Computed values

Li2HfO3 (C2/c), interstitial Li by r2SCAN with HSE06 band edges (remark: further charges may be stable) → 0–0 transition energy for hole capture starting from charge state 0 5.48 eV, reorganization energy for hole capture by the q = 0 defect 1.36 eV, mean phonon energy of the q → q + 1 hole-capture transition with q = 0 63 meV, lower bound on the HR factor for hole capture at charge 0 21.6, classical activation barrier to radiationless hole capture at a centre of charge 0 3.13 eV, peak photon energy emitted if hole capture by the 0 charge state is radiative 4.12 eV
O12 Rh2 Y5 (C2/m, No. 12), (11-2) slab, O-terminated, with RhO4 beneath by DFT-r2SCAN → μ_loc (topmost Rh atoms) 0.83 Bohr magnetons